First-principles data

Calculations on CsGdMnSe3 [No. 63] with r2SCAN+rVV10 yield a Mn 3d-band center vs. VBM (occupied states) of -2.48 eV, a Se 4p PDOS per atom integrated over occupied states of 4.9 and a Se 4p-band center vs. VBM (occupied states) of -1.89 eV.